[r2SCAN+D3(BJ)] ordered Hf0.75Ti0.25Se2 (C2/m, No. 12): distance from titanium to the closest atom in its first coordination shell = 2.582 angstrom, distance from titanium to the furthest atom in its first coordination sphere = 2.586 angstrom
[PBEsol] ordered Zr0.25Ti0.75O2 (Cm, No. 8): distance from titanium to the closest atom in its first coordination shell = 1.892 angstrom, distance from titanium to the furthest atom in its first coordination sphere = 2.068 angstrom
[PBEsol] Ti8Si5Ge3 (P2/m): distance from titanium to the closest atom in its first coordination shell = 2.572 angstrom, distance from titanium to the furthest atom in its first coordination sphere = 3.013 angstrom
[PBE] ordered Hf0.25Ti0.75Si0.75Ge0.25 (Pm, No. 6): distance from titanium to the closest atom in its first coordination shell = 2.561 angstrom, distance from titanium to the furthest atom in its first coordination sphere = 2.849 angstrom
[PBEsol] TiGe2O6 (C2): distance from titanium to the closest atom in its first coordination shell = 1.803 angstrom, distance from titanium to the furthest atom in its first coordination sphere = 1.808 angstrom
[PBEsol] HfTi3Si4 (Pm): distance from titanium to the closest atom in its first coordination shell = 2.544 angstrom, distance from titanium to the furthest atom in its first coordination sphere = 2.815 angstrom
[PBEsol] HfTiNb2N4 (P2/m): distance from titanium to the closest atom in its first coordination shell = 2.137 angstrom, distance from titanium to the furthest atom in its first coordination sphere = 2.141 angstrom
[r²SCAN] ZrTi3Si4 (Pm): distance from titanium to the closest atom in its first coordination shell = 2.567 angstrom, distance from titanium to the furthest atom in its first coordination sphere = 2.850 angstrom
[r²SCAN] ordered Hf0.25Zr0.5Ti0.25O2 (Cm, No. 8): distance from titanium to the closest atom in its first coordination shell = 1.929 angstrom, distance from titanium to the furthest atom in its first coordination sphere = 2.032 angstrom
[PBE] TaTiRe2 (P2/m, No. 10): distance from titanium to the closest atom in its first coordination shell = 2.683 angstrom, distance from titanium to the furthest atom in its first coordination sphere = 2.783 angstrom
[PBE] ordered TiTa0.5Nb0.5N2 (P2/m, No. 10): distance from titanium to the closest atom in its first coordination shell = 2.125 angstrom, distance from titanium to the furthest atom in its first coordination sphere = 2.149 angstrom
[PBE+D3(BJ)] TiMoS4 (P2/m, No. 10): distance from titanium to the closest atom in its first coordination shell = 2.401 angstrom, distance from titanium to the furthest atom in its first coordination sphere = 2.406 angstrom
[PBE] clinopyroxene NaTiSi2O6: distance from titanium to the closest atom in its first coordination shell = 1.994 angstrom, distance from titanium to the furthest atom in its first coordination sphere = 2.128 angstrom
[PBEsol] Zr4Ti3N7 (C2/m, No. 12): distance from titanium to the closest atom in its first coordination shell = 2.114 angstrom, distance from titanium to the furthest atom in its first coordination sphere = 2.230 angstrom